1. MgHf2O5(001) surface (Cmcm), 10.5 Å thick: PBE ionization energy 5.43 eV
2. Pb2SSe (P4/nmm), (100) surface, 8.5 Å film: PBEsol conduction band minimum below the vacuum level 3.54 eV